DFT results

Zr2CoPt (space group Amm2)
functional: r2SCAN meta-GGA
total magnetic moment per atom: 0.00 Bohr magnetons per atom